When Ga6P3Sb2As (C2) is calculated with r2SCAN, the polycrystalline longitudinal sound velocity is 5.187 km s⁻¹, the polycrystalline transverse sound velocity is 3.065 km s⁻¹ and the Debye temperature from elastic constants is 353.9 K.